Calculations on a neutral vanadium monovacancy (v<sub>V</sub>) in orthorhombic vanadium(III) phosphate [No. 63] (at the V-rich extreme) with r²SCAN+U yield an E<sub>form</sub> of 7.58 eV.